First-principles data

freestanding AlN thin film with (10-10) orientation and 6 cation layers derived from the wurtzite structure (P63mc), 3×2 cell, bare, doped with 1 In for Al per 92 Å² cell, dopants in the middle layers
functional: one-shot HSE06 on r2SCAN+rVV10 orbitals and geometries
remark: not checked against measurements
solution energy (taking up wurtzite InN and giving off wurtzite AlN): 0.623 eV per In